Simulation summary

Task: estimate the TASK on r²SCAN geometries result for Ia-3 In2O3 with 9.5×10²⁰ Sc atoms/cm³ occupying 3.12% of the In positions (neutral dopants periodically arranged on sites of symmetry 2 with 6-fold oxygen coordination, undoped lattice constants from r2SCAN, SOC omitted) (remark: not checked against measurements; another form is close in energy, and other methods may prefer it).
Answer: ratio of free-carrier concentration in the host bands to dopant concentration 0.00

Task: estimate the TASK on r²SCAN geometries result for cubic SiC (3C, F-43m) with 6.25% of the silicon atoms replaced by tin (3.0×10²¹ cm⁻³) (regularly spaced neutral dopants, constrained to the pristine r2SCAN cell, no SO coupling) (remark: not checked against measurements).
Answer: ratio of free-carrier concentration in the host bands to dopant concentration 0.00